{"compound": "C11b Zr2Pd", "system": "[110]–[001] shear strain: +3%", "method": "EAM (force field)", "E_strain [meV atom⁻¹]": 3.816, "τ_shear [GPa]": 1.940}